Calculated properties

Task: estimate the PBEsol result for ScSe (space group P63/mmc).
Answer: compression modulus 91 GPa